Simulation summary

crystal & symmetry & case & functional & remark & result \\
\hline
gas-phase oxidative addition Rh(EtCp) + PH3 → RhH(EtCp)(PH2) & - & - & PBE0-D3(BJ)//ωB97X-D3(BJ) & the same calculation in ωB97M-V missed its lab check on transition metals' reaction enthalpies & 298 K reaction enthalpy -196.3 kJ mol⁻¹ \\
clean (0001)-oriented surface of La$_{2}$O$_{3}$ in the hexagonal phase & - & reaction La* + NbCl5(g) → [1 Nb in La's place, with 2 Cl adsorbed]* + LaCl3(g) at a top La atom (originally bonded to 6 O), 1.20 nm² cell & ωB97M-V//r2SCAN+rVV10 & not checked against measurements & energy of reaction for the conversion -3.52 eV \\
4H-carborundum & P6$_{3}$mc & As on the Si site adjacent to Cl on the C site, 4H polytype, charge +1, spin 1/2, on the hexagonal site of C and the hexagonal site of Si, about Cs symmetry, nucleus: C with 4 Si at 1.88 to 1.89 Å, 4.4 Å from the atom with the most spin & DFT-HSE06 & - & isotropic ¹³C hyperfine coupling constant 23.2 MHz; dipolar part of the ¹³C hyperfine interaction, (A∥ − A$_{iso}$)/2 1.40 MHz; local spin population from Voronoi analysis 0.015 electrons; s-orbital spin population in the atom's PAW sphere 0.003 electrons; p-orbital spin population in the atom's PAW sphere 0.007 electrons \\
the gas-phase reaction TiI(OMe)3 → Ti(OMe)3 + I & - & - & a collision-limit estimate on ωB97M-V//PBE0-D3(BJ) & not checked against measurements; unsure, as CCSD(T) disagrees & log10 of the upper limit to the high-pressure-limit rate constant (s⁻¹) at 200 °C -10.1; log10 of the upper limit to the high-pressure-limit rate constant (s⁻¹) at 300 °C -5.3; log10 of the upper limit to the high-pressure-limit rate constant (s⁻¹) at 400 °C -1.9 \\
β-Si$_{3}$N$_{4}$(0001) with surface densities of 6.0 nm⁻² for NH$_{2}$ and 6.0 nm⁻² for NH & - & band of the antisymmetric N-H stretch of weakly hydrogen-bonded NH2 bonded to Si (one mode per cell) at the reacting site after the step N-H* + RuCp2 → N-Ru(C5H5)* + CpH, 1.5 nm² cell & DFT-PBEsol & not checked against measurements; the product may have lower forms; rough, from few k-points & infrared band strength per cell, summed over the two in-plane axes 400 km/mol \\
zincblende indium monophosphide & F$\bar{4}$3m & Au on the In site, charge +1, spin 3/2, about Td symmetry, nucleus: In with 4 P at 2.56 Å, 7.22 Å from the atom with the most spin, mean of 12 alike & PBEsol on HSE06 geometries & the ground state is unsure; a mean over unlike nuclei or directions; not a gapped ground state in this method; the isotropic part lacks core polarization & indium-115 isotropic HFC constant -4.73 MHz; anisotropic ¹¹⁵In hyperfine interaction constant b (A∥ = a + 2b) -0.12 MHz \\
pristine monoclinic WO$_{3}$(001) slab after adding 5.5 HF per nm² as adsorbate & - & 1.08 nm² cell & r2SCAN+rVV10 & - & average Bader charge on added F atoms coordinated to 1 W -0.69 e; d_F-W (avg.), added F bound to 1 W 1.952 Å \\
monoclinic hafnium(IV) oxide & P2$_{1}$/c & Y on the Hf site adjacent to a H interstitial, net spin 1 μB at charge -1 and 0 μB at charge -2, in a metastable form at charge -2 & HISS & one charge is never the lowest (negative U); the pair isn't bound at some charges & ΔQ in the one-dimensional configuration coordinate diagram (-1/-2) 2.43 amu^½ Å; maximum atomic displacement between charge states -1 and -2 0.13 Å \\
SiO$_{2}$ layer on the 4H-SiC(1$\bar{1}$00) surface & - & C atom (bonded to 1 C at 1.55 Å and 3 Si at 1.89 to 1.94 Å; bonded to the added C; 1.3 Å into the 4H-SiC from the interface) at C on Si's site (charge -1; spin moment 1 μB; 2.3 Å into the 4H-SiC from the interface) in a stack & PBEsol ΔSCF on HSE06 geometries & atoms' shifts narrowly missed their lab check; one small model of the interface; the mean of any spin-split line & C 1s core-level shift (CLS) referenced to the average binding energy inside the 4H-SiC with the defect absent 0.23 eV \\
Ga$_{2}$O$_{3}$ (amorphous) & - & O atom (bonded to 3 Ga; 2.41 Å from the defect) at interstitial H (charge -1; as H on metal; nearest metals Ga at 1.6 Å, Ga at 2.0 Å, Ga at 2.7 Å, Ga at 2.9 Å and Ga at 2.9 Å) & LAK on r2SCAN geometries & such values missed their lab check; a learned potential made the glass; usually not the lowest form at this charge & ¹⁷O QCC (C_Q) 5.27 MHz \\
B1 magnesium monoxide & - & Os on the Mg site, charge +3, spin 3/2, about Oh symmetry, nucleus: O with 6 Mg at 2.08 to 2.14 Å, 3.6 Å from the atom with the most spin, mean of 8 alike & DFT-HSE06 & - & ¹⁷O isotropic hyperfine coupling constant -0.40 MHz; A$_{dip}$(¹⁷O) (A∥ = A$_{iso}$ + 2A_dip) -0.24 MHz; C$_{Q}$(¹⁷O) -0.07 MHz; local spin population from Voronoi analysis 0.003 electrons; p-orbital spin population in the atom's PAW sphere 0.003 electrons \\
baddeleyite (zirconium(IV) oxide) & - & Ta on the Zr site adjacent to a H interstitial, charge +1, spin 1/2, about C1 symmetry, nucleus: Zr with 7 O at 2.05 to 2.26 Å, 3.54 Å from the atom with the most spin & DFT-HSE06 & hardly checked against measurements for such a metal; this charge is never the stable one; the isotropic part is numerically unsure by about 3 MHz; the isotropic part lacks core polarization & ⁹¹Zr hyperfine interaction tensor eigenvalue closest to zero -5.91 MHz; intermediate-magnitude principal value of the ⁹¹Zr hyperfine tensor -7.20 MHz; largest-magnitude principal value of the ⁹¹Zr hyperfine tensor -7.75 MHz \\
non-crystalline In–Ga–Zn oxide with [In]:[Ga]:[Zn] = 1:3:2 & - & Ga atom (bonded to 5 O; 3.26 Å from the defect) at interstitial H (charge -1; as H on metal; nearest metals Ga at 1.6 Å, Zn at 1.8 Å, Ga at 3.1 Å, In at 3.2 Å and Ga at 3.3 Å) & HSE06 on r2SCAN geometries & such values missed their lab check; a learned potential made the glass; usually not the lowest form at this charge; the sign means little, as η is near 1 & quadrupole interaction constant C_Q of the ⁷¹Ga nucleus -19.7 MHz \\
bare iridium (111) substrate & - & loss peak (mostly the symmetric B-F stretch of F bonded to B) in the infrared difference spectrum (after less before, reacting groups only, field normal to the surface, 20 cm-1 line width) of the step F* + BF2* → BF3 (earlier: BF3 dissociates at its bond to F), 1.0 nm² cell & r2SCAN+rVV10 & not checked against measurements; the product may have lower forms & lost infrared intensity, normalised to one cell and quoted for a single line of matching height 170 km/mol \\
ZrO$_{2}$ with the monoclinic P21/c structure and dual cation substitution by Mg (6.25%) and Mo (6.25%) & - & stress-free, one quasi-random Zr28Mg2Mo2O64 cell & DFT-HSE06 & not checked against measurements & direction-averaged optical permittivity 4.60 \\
anatase titanium(IV) oxide & - & Cu on the Ti site, net spin 2 μB at charge -1 and 1 μB at charge -2 & DFT-r2SCAN & this method missed its lab check & (-/2-) defect level above the top of the valence band 1.44 eV; (-/2-) defect level below the bottom of the conduction band 1.09 eV \\
an extra B atom in amorphous Ti42Si8N50 & - & in one cell, at the most stable site, with nearby atoms N 1.50, N 1.50, Si 2.10, Ti 2.40, Ti 2.81, Ti 2.96, Ti 2.97 Å away, without zero-point energy & RPBE on rescaled r2SCAN geometries & not checked against measurements; the glass itself settled at a site, which makes this unsure; a cell of the glass isn't fully settled; a learned potential made the glass & minimum solution energy over sites, per atom, relative to α-rhombohedral B -0.89 eV \\
non-crystalline In–Ga–Zn oxide with [In]:[Ga]:[Zn] = 5:1:6 & - & Zn atom (bonded to 3 O; to 4 O without the defect; 1.85 Å from the defect) at an O vacancy with one H 2.7 Å away (charge -1; as H on metal; the missing O was bonded to 2 In and 2 Zn; the metals nearest to the vacant site are In at 1.7 Å, Zn at 1.9 Å, In at 2.0 Å, Zn at 2.7 Å and Ga at 3.6 Å) & DFT-r2SCAN & not checked against measurements; a learned potential made the glass; it may ionize in a larger cell; metals trap two of the electrons, and in HSE06 such forms are almost never as stable as charge +1; without the cell's charged background, about 0.2 eV higher per unit of positive charge; with the core hole its sign may differ & initial-state Zn 1s core-level binding energy shift relative to the Zn average in the defect-free film 0.50 eV; defect-induced initial-state shift in the Zn 1s binding energy of the same atom 0.58 eV \\
alpha-tin(II) oxide & - & H interstitial adjacent to a H interstitial, charge +2, C1 symmetry, local vibrational mode: the 4th highest of 6, a bend or wag of H across its bond to O & DFT-r2SCAN & the structure may be metastable in r2SCAN & modal KE fraction on the defect H with the smaller d$_{min}$(H–O) 0.96; modal KE fraction (O neighbour, 0.98 Å from defect H) 0.03; angle between the c axis and the displacement of the defect H atom with the shorter nearest-O distance 58 deg \\
CO$_{2}$ adsorbate on NiAl(100), Al-terminated & - & - & detailed balance with unit sticking on RPBE//rev-vdW-DF2 & the same calculation in rev-vdW-DF2 missed its lab check on binding energies & lg(k$_{des}$/s⁻¹) at T = 200 °C 2.8; lg(k$_{des}$/s⁻¹) at T = 300 °C 5.2; lg(k$_{des}$/s⁻¹) at T = 400 °C 6.9 \\
rutile germanium(IV) oxide & P4$_{2}$/mnm & Cu on the Ge site, charge 0, spin 3/2, about Cs symmetry, nucleus: O with 2 Ge at 1.84 to 1.86 Å and 1 Cu at 1.90 Å, 1.9 Å from the atom with the most spin & r2SCAN on HSE06 geometries & - & C$_{Q}$(¹⁷O) 7.60 MHz; local spin population from Voronoi analysis 0.164 electrons \\
reaction Mo(EtCp)* + O* → Mo* + cyclo[C(CH2CH3)(O)CHCHCHCH]* on Mo(110) & - & - & harmonic transition-state theory on r2SCAN+rVV10//rev-vdW-DF2 & the same calculation in rev-vdW-DF2 missed its lab check on barriers; an adsorbate's ring lies on the surface, and has nearly left its metal; a lower path, on which other bonds change too, may exist & log₁₀(k$_{1}$/s⁻¹), forward step, per site with θ = 1 for each adsorbed reactant, T = 200 °C -17.4; log₁₀(k$_{1}$/s⁻¹), forward step, per site with θ = 1 for each adsorbed reactant, T = 300 °C -12.0; log₁₀(k$_{1}$/s⁻¹), forward step, per site with θ = 1 for each adsorbed reactant, T = 400 °C -8.2 \\
the reaction Mo((CH3)3CN)2(N(CH3)2)2* → Mo((CH3)3CN)(N(CH3)2)2* + (CH3)3CN* on Si-terminated tetragonal MoSi2(112) precovered with 4.8 Cl per nm² & - & 1.65 nm² cell & RPBE//rev-vdW-DF2 & the surface itself rearranges; the layer rearranges into a higher form than its reference, and a lower one may exist; only an estimate, as no saddle converged; the reactant is unbound in this method, so this means little & intrinsic activation energy of the surface step, from the adsorbed reactant 3.36 eV \\
O vacancy with added H near the amorphous HfO$_{2}$/amorphous SiO$_{2}$ interface & - & 5.5 Å into the amorphous SiO2 from interface 1 & HISS & one site in one model; shallow levels aren't counted; the passivant doesn't stay bonded at the defect; its depth differs with its charge & q(E$_{F}$ = E$_{VBM}$), a-HfO$_{2}$ 3 e; q at E$_{F}$ = E$_{CBM}$ of amorphous HfO$_{2}$ -1 e \\
additional H atom adsorbed on the Si-terminated (111) surface of CoSi$_{2}$ carrying 6.1 preadsorbed H per nm² & - & 1.49 nm² cell & rev-vdW-DF2 & this method missed its lab check on clean surfaces; the clean surface's cell may differ in width & coverage-induced change in adsorption energy from the clean surface (positive if weaker) 0.09 eV \\
CH$_{3}$ on chd-precovered Ru(10$\bar{1}$5) (1.2 chd/nm²) & - & 1.69 nm² cell, chd: 1,3-cyclohexadiene & rev-vdW-DF2 & this method missed its lab check on clean surfaces; the clean surface's cell may differ in width & coverage-induced change in adsorption energy from the clean surface (positive if weaker) 0.17 eV \\
rutile tin(IV) oxide & P4$_{2}$/mnm & Fe interstitial, charge +2, 4 unpaired electrons, no free-carrier scattering, 1e20 defects/cm³, averaged over directions & r2SCAN + T-matrix and Boltzmann transport & this method missed its lab check on dopants that give free carriers; the defect's scattering is probably a little low; leaves out scattering by the defect's spin or reorientation & lattice thermal conductivity suppression (1 − κ$_{L}$/κ$_{L}$,0) at 300 K 34 %; added lattice thermal resistivity Δ(1/κ$_{L}$) at 300 K 11 m K/kW \\
vapor-phase conversion of IrCl3 and SiH(CH3)3 into IrHCl2 and SiCl(CH3)3 by exchange of ligands & - & - & ωB97M-V//ωB97X-D3(BJ) & not checked against measurements; strong spin-orbit coupling is left out & 298 K reaction enthalpy -145.6 kJ mol⁻¹; Gibbs free energy of the products relative to the reactants at 100 °C and 1 bar -145.0 kJ mol⁻¹; Gibbs free energy of the products relative to the reactants at 200 °C and 1 bar -145.1 kJ mol⁻¹; Gibbs free energy of the products relative to the reactants at 300 °C and 1 bar -145.4 kJ mol⁻¹; Gibbs free energy of the products relative to the reactants at 400 °C and 1 bar -145.6 kJ mol⁻¹ \\
H interstitial defect in the vicinity of the orthorhombic HfO$_{2}$(100)/a-Al$_{2}$O$_{3}$ interface & - & 3.5 Å into the amorphous Al2O3 from interface 1, bonded to 1 O at charge +1, bonded to 2 Al at charge -1 & HISS & one site in one model; its depth differs with its charge; the same calculation in HSE06 missed its lab check & U_eff (q = 0) -3.41 eV \\
amorphous indium gallium oxide with an atomic In:Ga ratio of 1:5 & - & O atom (bonded to 1 In and 2 Ga; 2.69 Å from the defect) at an O vacancy with one H 3.0 Å away (charge -1; as H on metal; the missing O was bonded to 3 Ga; the metals nearest to the vacant site are Ga at 1.4 Å, Ga at 1.7 Å, Ga at 2.2 Å, Ga at 3.5 Å and Ga at 3.5 Å) & HSE06 on r2SCAN geometries & such values missed their lab check; a learned potential made the glass; metals trap two of the electrons, and in HSE06 such forms are almost never as stable as charge +1; includes a lasting rearrangement of the glass & ¹⁷O QCC (C_Q) 6.22 MHz \\
Al1 C1 Ti2 & P6$_{3}$/mmc & Ga diffusion via vacancies, on Al's site, paired with a vacancy of Al & PBEsol on r2SCAN geometries & not checked against measurements; activation energies built on it missed their lab check & barrier to migration parallel to the (001) plane 0.87 eV; maximum saddle-point energy of the dopant-moving jumps, with the lowest dopant–vacancy pair as zero 0.69 eV \\
amorphous indium zinc oxide with an atomic In:Zn ratio of 1:3 & - & Zn atom (bonded to 4 O at 1.98 to 2.08 Å), defect-free, quenched sample 6 & r2SCAN with semicore states & such values missed their lab check; a learned potential made the glass & C_Q(⁶⁷Zn) 22.4 MHz \\